* O-site F dopant in amorphous InGaZnO (In/Ga/Zn = 1/3/2), O position with first-shell Ga at 1.87, 1.87, 1.88 Å in the undefected host, EF at the CB minimum, (1/2)F2 and (1/2)O2 as energy references: DD-PBE0 (remark: a learned potential made the glass; not checked against measurements; one site in one model) defect formation energy, q = +1 0.70 eV
* interstitial H near the interface of amorphous Al2O3 on SnO(001), 0.0 Å into the SnO from interface 1, bonded to 1 O at charge +1, bonded to 1 Sn at charge -1: r²SCAN+rVV10 (remark: one site in one model; shallow levels aren't counted; its depth differs with its charge) defect charge q stable over the whole SnO bandgap 1 e
* the reaction N2H4* → 2 NH2* on Rh(211) precovered with 1.7 acac per nm², 1.78 nm² cell, acac: acetylacetonate: rev-vdW-DF2 (remark: this method missed its lab check on clean surfaces' barriers) activation energy (Ea) relative to the adsorbed reactant state 0.50 eV, reverse Ea relative to isolated adsorbed products 2.39 eV
* tetragonal SrTiO3(001), SrO-ended, hydroxylated and restructured, bearing OH bridged between two Sr as well as lattice OH, with 6.6 OH nm⁻² replaced by F, reaction OH(surface) + HF(g) → F(surface) + H2O(g), simulation cell with a 1.21 nm² cross-section parallel to the surface: (RPA+rSE)@PBEsol//r²SCAN+rVV10 (remark: not checked against measurements; rSE may overbind here) mean reaction energy between zero coverage and this coverage -0.62 eV
* InGaZnO4 in the amorphous state, O atom (bonded to 2 Ga and 2 Zn; 2.76 Å from the defect) at interstitial H (charge +1; as a hydroxyl; nearest metals In at 2.5 Å, Zn at 2.5 Å, Zn at 2.5 Å, Ga at 2.8 Å and Zn at 3.1 Å): LAK on r²SCAN geometries (remark: such values missed their lab check; a learned potential made the glass) electric quadrupole coupling constant C_Q of the O-17 nucleus 2.02 MHz
* gas-phase reaction CF2C(OH)CHC(CF3)OH → CF3C(O)CHC(CF2)OH + H: ωB97M-V//PBE0-D3(BJ) (remark: not checked against measurements) reaction enthalpy at 298 K 292.3 kJ/mol
* Al on Si's site near the interface of pseudomorphic Si0.75Ge0.25 on Si(001), Δz = 2.0 Å into Si from interface 1, site with coordination 4 (all Si): HISS (remark: one site in one model; shallow levels aren't counted) defect charge q stable over the whole Si0.75Ge0.25 bandgap -1 e
* α-quartz germanium(IV) oxide (P3121, #152), Ge-site Y next to O-site F, q = -1, S = 1/2, approximately C1 symmetry: PBEsol on HSE06 geometries (remark: this charge is never the stable one) summed spin population Σρ(F) 0.13 electrons, summed spin population Σρ(Ge) 0.44 electrons, summed spin population Σρ(O) 0.40 electrons, summed spin population Σρ(Y) 0.04 electrons